{"formula": "K₂Lu(CO₃)(PO₄)", "sg": "P2₁/m, No. 11", "xc": "r2SCAN", "shortest C–O distance [Å]": 1.24, "shortest P–O distance [Å]": 1.54, "shortest Lu–O distance [Å]": 2.18, "shortest K–O distance [Å]": 2.58}
{"formula": "PbB₁₂H₁₂", "sg": "P31c, No. 159", "xc": "r2SCAN shifted to the HSE06 gap", "long-wavelength refractive index": 1.94, "high-frequency dielectric constant ε∞": 3.75, "index of refraction at 589 nm": 1.99, "optical birefringence (λ → ∞)": 0.013, "optical birefringence at 589 nm": 0.014, "Abbe coefficient": 27}
{"formula": "Na₉U₃Si₄O₂₀F₂", "sg": "P2/m, No. 10", "xc": "r2SCAN+U", "single-crystal elastic constant C44 [GPa]": 25.5, "single-crystal elastic constant C55 [GPa]": 31.0, "single-crystal elastic constant C66 [GPa]": 38.9, "single-crystal elastic constant C15 [GPa]": -2.5, "single-crystal elastic constant C25 [GPa]": 1.4, "single-crystal elastic constant C35 [GPa]": -0.4}
{"formula": "Y-Mg-Ag compound Y₂Mg₃Ag₄", "sg": "P-3m1, No. 164", "xc": "r2SCAN", "bare intraband plasma frequency ħω_p [eV]": 4.49, "lowest principal unscreened plasma frequency [eV]": 4.38, "lowest-energy plasmon [eV]": 11.21, "plasmonic figure of merit −ε′/ε″ at 633 nm": 0.97, "solar energy absorption of an opaque layer [%]": 34, "visible light transmittance of a 10 nm film [%]": 45}
{"formula": "Mg-Ni-In compound MgNi₂In", "sg": "P6₃/mmc, No. 194", "xc": "r2SCAN", "avg. Bader vol. (Mg) [Å3]": 5.8, "avg. Bader vol. (Ni) [Å3]": 17.0, "avg. Bader vol. (In) [Å3]": 20.2}
{"formula": "EuReN3", "sg": "C2/c", "xc": "r2SCAN", "avg. Bader vol. (Eu) [Å3]": 17.5, "avg. Bader vol. (Re) [Å3]": 13.3, "avg. Bader vol. (N) [Å3]": 16.1}
{"formula": "Mg2Ag2Au3", "sg": "C2/m", "xc": "r2SCAN", "shortest Mg–Au distance [Å]": 2.82, "shortest Mg–Ag distance [Å]": 2.83}
{"formula": "rubidium silver plutonium oxide Rb₂AgPu₃O₁₂", "sg": "R-3m, No. 166", "xc": "r2SCAN+U", "net magnetic moment μ [μB/atom]": 0.06}
{"formula": "potassium silver scandium chloride KAg₂ScCl₆", "sg": "R3, No. 146", "xc": "r2SCAN+SOC", "SOC-induced valence-band spin splitting [meV]": 5, "linear spin-splitting coefficient for holes [eV Å]": 0.11, "spin splitting of the conduction band [meV]": 0.00}
{"formula": "Nb-Fe-Ru compound NbFe₂Ru", "sg": "F-43m, No. 216", "xc": "r2SCAN", "interband contribution to ε2 at 0.5 eV": 81, "interband contribution to ε2 at 0.75 eV": 69, "interband contribution to ε2 at 1 eV": 72, "interband contribution to ε2 at 1.25 eV": 40, "interband contribution to ε2 at 1.5 eV": 36, "interband contribution to ε2 at 2 eV": 26}
{"formula": "Mg-Ag compound Mg₅Ag", "sg": "Cm, No. 8", "xc": "r2SCAN", "width of the hyperbolic frequency range [eV]": 0.00, "interband ε2 averaged over 800–2500 nm": 54}
{"formula": "rubidium sodium plutonium chloride Rb₂NaPuCl₆", "sg": "P2₁/c, No. 14", "xc": "r2SCAN+rVV10", "energy above the ground-state hull [meV atom⁻¹]": 26, "energy of cohesion [eV per atom]": 3.82, "D_calc [g cm⁻³]": 3.62, "E_form (SOC) [eV per atom]": -2.367}
{"formula": "sodium silicide NaSi₁₇", "sg": "Fd-3m, No. 227", "xc": "r2SCAN", "R(450 nm) [%]": 40, "R(550 nm) [%]": 34, "R(633 nm) [%]": 31, "R(650 nm) [%]": 30}
{"formula": "ordered Ta₀.₅Nb₀.₅S₂", "sg": "P-6m2, No. 187", "xc": "r2SCAN+rVV10", "avg. Bader vol. (Ta) [Å3]": 12.6, "avg. Bader vol. (Nb) [Å3]": 12.6, "avg. Bader vol. (S) [Å3]": 23.4}
{"formula": "Ag₂As₂O₇", "sg": "C2/m, No. 12", "xc": "r2SCAN", "single-crystal elastic constant C11 [GPa]": 85.0, "single-crystal elastic constant C12 [GPa]": 53.1, "single-crystal elastic constant C13 [GPa]": 64.5, "single-crystal elastic constant C22 [GPa]": 169, "single-crystal elastic constant C23 [GPa]": 102, "single-crystal elastic constant C33 [GPa]": 123}
{"formula": "Nb-V-W compound Nb₂VW", "sg": "Fm-3m, No. 225", "xc": "r2SCAN", "density of states at the Fermi energy [per eV per atom]": 0.94}
{"formula": "KLiTeCl₆", "sg": "P312, No. 149", "xc": "r2SCAN+rVV10", "splitting of the top two valence bands [eV]": 0.81}
{"formula": "calcium lead mercury oxide CaPbHgO₄", "sg": "P2/m, No. 10", "xc": "r2SCAN", "electron DOS mass mde [m_e]": 0.24, "effective density of states in the conduction band at room temperature [per cm³]": 2.9e+18, "spacing of the two lowest CBs [eV]": 1.96, "effective mass (holes) [m_e]": 3.4, "mdh* [m_e]": 3.3, "300 K effective density of valence-band states NV [per cm³]": 1.5e+20}
{"formula": "Ba8Ga7", "sg": "P213", "xc": "r2SCAN", "energy above the ground-state hull [meV atom⁻¹]": 0.0, "energy of cohesion [eV per atom]": 2.88, "D_calc [g cm⁻³]": 4.78}
{"formula": "LaMoBO₆", "sg": "P2₁/c, No. 14", "xc": "HSE06", "calculated lowest direct bandgap [eV]": 5.36, "calculated SOC-corrected band gap [eV]": 5.11}
{"formula": "Sc₂HfNiIr₂Al₃", "sg": "Amm2, No. 38", "xc": "r2SCAN", "modulus of elasticity in shear [GPa]": 42.0, "modulus of elasticity [GPa]": 115, "lateral contraction ratio ν": 0.37, "D_calc [g cm⁻³]": 8.86, "bulk modulus [GPa]": 146, "Ranganathan–Ostoja-Starzewski anisotropy index": 3.0}
{"formula": "Tm2S3", "sg": "Pnma", "xc": "r2SCAN", "shortest Tm–S distance [Å]": 2.70}
{"formula": "LiCoRuF6", "sg": "P-31c", "xc": "r2SCAN+U", "principal component of the electric field gradient at the fluorine site [×10²¹ V/m²]": 12.8, "asymmetry parameter η of the F EFG tensor": 0.30}
{"formula": "magnesium zinc nickel oxide Mg₃₀ZnNiO₃₂", "sg": "P4/mmm, No. 123", "xc": "r2SCAN+U", "magnetization [T]": 0.039}
{"formula": "Sr₃Sc₂O₅Te", "sg": "P4/mmm, No. 123", "xc": "r2SCAN", "splitting of the top two valence bands [eV]": 0.96}
{"formula": "Fe-Co compound Fe₄Co₃", "sg": "R-3m, No. 166", "xc": "r2SCAN", "occupation n_3d per Fe atom": 6.7, "normalized first moment of the occupied Fe 3d projected density of states about EF [eV]": -2.83, "occupation n_3d per Co atom": 7.7, "normalized first moment of the occupied Co 3d projected density of states about EF [eV]": -3.16}
{"formula": "Y-Mn-Ga compound YMnGa₂", "sg": "Cmcm, No. 63", "xc": "r2SCAN", "mean Bader effective charge QB of Y [e]": 1.59, "mean Bader effective charge QB of Mn [e]": 0.06, "mean Bader effective charge QB of Ga [e]": -0.82}
{"formula": "Ca-La-Al compound CaLaAl", "sg": "P6₃/mmc, No. 194", "xc": "r2SCAN", "plasmonic figure of merit −ε′/ε″ at 633 nm": 0.10, "solar energy absorption of an opaque layer [%]": 44, "visible light transmittance of a 10 nm film [%]": 25, "width of the hyperbolic frequency range [eV]": 0.00, "interband ε2 averaged over 800–2500 nm": 31}
{"formula": "calcium lanthanum aluminum oxide CaLaAl₃O₇", "sg": "Cmm2, No. 35", "xc": "r2SCAN", "magnitude of e²qQ/h at the La site [MHz]": 93.7, "frequency of the uppermost La NQR line [MHz]": 20.1}
{"formula": "sodium plutonium zirconium sulfide Na₃Pu₂ZrS₆", "sg": "C2/m, No. 12", "xc": "r2SCAN", "DOS at EF with SOC [per eV per atom]": 0.38}
{"formula": "titanium rhodium zinc germanide TiRh₄Zn₂Ge", "sg": "P4/mmm, No. 123", "xc": "r2SCAN", "unscreened plasma frequency [eV]": 3.80, "Fermi velocity vF (rms) [×10⁵ m/s]": 5.48, "electrical resistivity times electron MFP [×10⁻¹⁶ Ω m²]": 19.7, "ħω_p,min [eV]": 3.48, "maximum Drude plasma frequency [eV]": 4.38, "ρλ product along the best axis [×10⁻¹⁶ Ω m²]": 15.7}
{"formula": "calcium palladium phosphide CaPd₅P", "sg": "P4/mmm, No. 123", "xc": "r2SCAN", "small-sphere absorption in water over the 400–700 nm range [μm²/μm³]": 17, "small-sphere absorption in water over the 700–1350 nm range [μm²/μm³]": 4.7}